{"formula": "Sc2S2Te(010) surface", "sg": "Immm, #71", "case": "10.1 Å film", "xc": "EV93", "calculated E_gap [eV]": 1.49}
{"formula": "Pt2Co3Ni2Al7", "sg": "P2/m, #10", "xc": "r2SCAN+SOC", "calculated E_gap [eV]": 0.00}